formula & space group & case & theory & remark & result \\
\hline
tetragonal SrTiO3 & I4/mcm & Mo on Ti's site, charge +2, atom: Ti with 6 O at 1.93 to 1.98 Å, 5.5 Å from the defect & r2SCAN ΔSCF & such values missed their lab check, which had only other elements & change in titanium 2p binding energy from its perfect-crystal value 0.06 eV; initial-state component of the titanium 2p XPS chemical shift, referenced to the defect-free host 0.04 eV; final-state contribution to the Ti 2p core-level shift relative to the perfect crystal 0.02 eV \\
orthorhombic-phase Hf0.5Zr0.5O2 with TiN(111) top and bottom electrodes & - & Ti atom (bonded to 4 N at 2.02 to 2.11 Å and 1 O at 2.11 Å; 3.0 Å from the defect's centre; in the electrode's outer plane that the polarization points towards) at a Ti vacancy (in the electrode's outer plane that the polarization points towards) in a stack & LAK ΔSCF on r2SCAN geometries & atoms' shifts narrowly missed their lab check; one small model of the interface; atoms move off their sites; the stack's own moments are left out & Ti 2p chemical shift relative to the same atom in the absence of the defect -0.10 eV \\